α-Al2O3, Cl–Ga complex (ClO–GaAl), charge +2, spin 1/2, about C1 symmetry
functional: r2SCAN on HSE06 geometries
net spin on all the Al atoms: -0.02 electrons
net spin on all the Cl atoms: 0.01 electrons
net spin on all the Ga atoms: 0.00 electrons
net spin on all the O atoms: 1.01 electrons

wurtzite AlN, Sn atom occupying an Al lattice site (SnAl), charge 0, spin 1/2, about Cs symmetry
functional: r2SCAN on HSE06 geometries
remark: this charge is never the stable one
net spin on all the Al atoms: 0.14 electrons
net spin on all the N atoms: 0.60 electrons
net spin on all the Sn atoms: 0.26 electrons